r²SCAN predicts that CsRbKSb [F-43m] has an effective mass of electrons of 0.17 m_0.